{"formula": "La6CoSn2", "sg": "Amm2", "xc": "r²SCAN", "bulk modulus [GPa]": 45}
{"formula": "W3O8", "sg": "Pbam, orthorhombic", "xc": "r2SCAN+U", "largest atomic moment [μB]": 0.60, "magnetisation [T]": 0.00, "size of the spin polarisation at Fermi level [%]": 0.00, "lead of parallel spins over the best other order [meV per magnetic atom]": -52}
{"formula": "ZnIn2SiN4", "sg": "I-42m", "xc": "HSE", "computed least direct gap [eV]": 2.29}
{"formula": "ordered ZnSe0.75S0.25", "sg": "R3m, rhombohedral", "xc": "r²SCAN", "electronic permittivity by r2SCAN": 6.16}